Simulation summary

* GaSb, Mg(i), q = +2: DFT-r2SCAN isotropic on-site force constant of Mg 3.6 eV/Å²